Calculated properties

We ran r2SCAN on Zn$_{4}$CuSr$_{2}$Si$_{3}$ (P$\bar{4}$m2) and found that its ⟨q$_{Bader}$⟩(Sr) is 1.36 e, its ⟨q$_{Bader}$⟩(Cu) is -0.28 e, its ⟨q$_{Bader}$⟩(Zn) is -0.04 e and its ⟨q$_{Bader}$⟩(Si) is -0.75 e.
We ran r2SCAN on Ti$_{3}$CrSe$_{6}$ (R$\bar{3}$) and found that its ⟨q$_{Bader}$⟩(Cr) is 1.14 e, its ⟨q$_{Bader}$⟩(Ti) is 1.64 e and its ⟨q$_{Bader}$⟩(Se) is -1.01 e.
We ran r2SCAN+rVV10 on Y8Te4Se3S (R-3m) and found that its ⟨q$_{Bader}$⟩(Y) is 1.64 e, its ⟨q$_{Bader}$⟩(Te) is -1.46 e, its ⟨q$_{Bader}$⟩(Se) is -1.75 e and its ⟨q$_{Bader}$⟩(S) is -2.02 e.
When NaNbSeS (P63mc) is calculated with r2SCAN, the ⟨q$_{Bader}$⟩(Na) is 0.84 e, the ⟨q$_{Bader}$⟩(Nb) is 1.45 e, the ⟨q$_{Bader}$⟩(Se) is -1.07 e and the ⟨q$_{Bader}$⟩(S) is -1.22 e.
When magnesium metagermanate (MgGeO$_{3}$) (P2$_{1}$/m) is calculated with r2SCAN+rVV10, the ⟨q$_{Bader}$⟩(Mg) is 1.76 e, the ⟨q$_{Bader}$⟩(Ge) is 2.47 e and the ⟨q$_{Bader}$⟩(O) is -1.41 e.
When MoVNbO$_{6}$ (C2/c) is calculated with r2SCAN+U, the ⟨q$_{Bader}$⟩(Nb) is 2.82 e, the ⟨q$_{Bader}$⟩(V) is 1.97 e, the ⟨q$_{Bader}$⟩(Mo) is 2.43 e and the ⟨q$_{Bader}$⟩(O) is -1.20 e.
We ran r2SCAN on Al$_{7}$GaAg$_{4}$ (P$\bar{3}$m1) and found that its ⟨q$_{Bader}$⟩(Ag) is -0.79 e, its ⟨q$_{Bader}$⟩(Ga) is -0.79 e and its ⟨q$_{Bader}$⟩(Al) is 0.57 e.
When Rh3PdGe2 (Pmc21) is calculated with r2SCAN, the ⟨q$_{Bader}$⟩(Rh) is -0.28 e, the ⟨q$_{Bader}$⟩(Pd) is -0.17 e and the ⟨q$_{Bader}$⟩(Ge) is 0.51 e.